Crystal & Symmetry & System & Functional & Result \\
\hline
monoclinic Ca$_{2}$Pt$_{2}$In & C2/c, monoclinic & - & r2SCAN+rVV10 & elongation of the Wulff shape 1.12; Wulff shape flatness 1.01; Wulff area fraction of the main facet family 17 %; weighted surface energy of the Wulff shape 1.166 J/m^2; formation energy of a 5-nanometer particle -0.753 eV atom⁻¹; equilibrium morphology sphericity 0.96 \\
ScAu2Al & Fm-3m & (211) surface & r2SCAN+rVV10 & γ$_{surf}$ 1.5 J/m^2 \\
monoclinic Ti$_{4}$N$_{3}$ & C2/m, monoclinic & - & r2SCAN & total magnetic moment per atom 0.0 Bohr magnetons per atom \\
tetragonal MnZn$_{2}$Ga(111) & P4/mmm, tetragonal & - & RPBE & E$_{ad}$ of H using RPBE 0.01 eV; energy of adsorption of OH (GGA-RPBE) -0.14 eV; E$_{ads}$(H) − E$_{ads}$(OH) (RPBE) 0.14 eV \\